Calculated properties

| compound | symmetry | case | measured | theory | result |
|---|---|---|---|---|---|
| Rb2Nb3Cl9 (rubidium niobium chloride) | No. 12 | - | - | r2SCAN meta-GGA | density 3.28 g cm⁻³; formation energy ΔE_cp relative to the most competing phases -36 meV/atom; crystal binding energy relative to isolated atoms 4.10 eV per atom |
| Sm3GaC (samarium gallium carbide) | No. 221 | (110) surface plane | - | r2SCAN meta-GGA | workfunction 2.26 eV |
| Rb2CrO4 (rubidium chromate) | No. 62 | (010) surface plane, no spin | - | r2SCAN meta-GGA | surface energy 0.29 J/m² |
| Pb7Sn8NbTe16 (lead tin niobium telluride) | No. 8 | - | - | r2SCANh | net spin moment 0.09 Bohr magnetons per atom |
| Mn2VO5 (manganese vanadium oxide) | No. 62 | - | - | r2SCAN+rVV10 | V/N 11.9 Å3/atom |
| La2MgSi2 (lanthanum magnesium silicide) | No. 127 | (310) surface plane | - | r2SCAN meta-GGA | surface energy 1.15 J/m² |
| Al1 As1 Se3 | No. 36 | - | - | r2SCAN+rVV10 | net spin moment 0.00 Bohr magnetons per atom |
| Ag2BeSnSe4 | I-42m | - | - | r2SCAN meta-GGA | V/N 24.5 Å3/atom |
| (001)-oriented ordered CdGeSb0.5P1.5 surface | No. 5 | - | - | r2SCAN+rVV10 | VBM depth below vacuum 4.68 eV |
| Y-Cu-Ga compound Y3Cu2Ga3 | No. 63 | - | - | r2SCAN meta-GGA | G-modulus 49 GPa; Young modulus 123 GPa |
| LaSnO (lanthanum tin oxide) | No. 129 | - | - | r2SCAN meta-GGA | G-modulus 29 GPa; Young modulus 75 GPa |
| Ag1 O48 Pb16 Ti3 Zr12 | No. 1 | - | - | r2SCAN meta-GGA | V/N 14.1 Å3/atom |
| Al2 O5 Si1 | No. 63 | - | Al2 O5 Si1 (α): density 3.61 g/cm³ | r2SCAN meta-GGA | density 3.66 g cm⁻³; formation energy ΔE_cp relative to the most competing phases 111 meV/atom; crystal binding energy relative to isolated atoms 6.35 eV per atom |
| LiDy2Ir2 | Immm | - | - | r2SCAN meta-GGA | K_0 98 GPa |
| Tl3ErSe3 (thallium erbium selenide) | No. 148 | - | - | r2SCAN meta-GGA | ΔH_f -1.06 eV per atom |
| CaAgF3 (calcium silver fluoride) | No. 161 | - | - | r2SCAN meta-GGA | density 4.39 g cm⁻³; formation energy ΔE_cp relative to the most competing phases 75 meV/atom; crystal binding energy relative to isolated atoms 4.45 eV per atom |
| Fe2P-type Pt2Ge | - | - | - | optB86b-vdW | V/N 15.5 Å3/atom |
| 2H-tungsten disulfide | No. 194 | - | - | r2SCAN+D4 | vacuum-level shift from one side of a freestanding layer to the other 0.00 eV |
| K10O3I4 | I4/mmm | - | - | r2SCAN meta-GGA | net spin moment 0.00 Bohr magnetons per atom |
| chalcopyrite ZnSiAs2 | I-42d | - | smallest direct gap 2.12 eV (300 K, reflectance spectra) | r2SCAN meta-GGA | calculated minimum direct band gap 1.42 eV |
| SmRhO3 | Pnma | - | - | r2SCAN meta-GGA | density 8.44 g cm⁻³; formation energy ΔE_cp relative to the most competing phases -64 meV/atom |
| Li2NiSn3O8 | P4332 | - | - | r2SCAN meta-GGA | ΔH_f -1.85 eV per atom |
| As1 In1 Te3 | No. 8 | - | - | r2SCAN+rVV10 | V/N 29.8 Å3/atom |
| delafossite CuScO2 | R-3m | neutral O vacancy | - | r2SCAN meta-GGA | vacancy-induced change in total magnetic moment 0.00 Bohr magnetons |